According to r2SCAN+U+rVV10, Br3MnN in C2/m has a nearest neighbours (N–N) of 1.09 Å and a nearest neighbours (Mn–Br) of 2.44 Å.